Simulation summary

* WMo2O6 (space group P4_2/mnm), (1 0 0) surface, slab thickness = 4.9 Å: GAM (remark: doubtful: it includes the strain energy of another functional's geometry) specific surface energy 1.12 J/m^2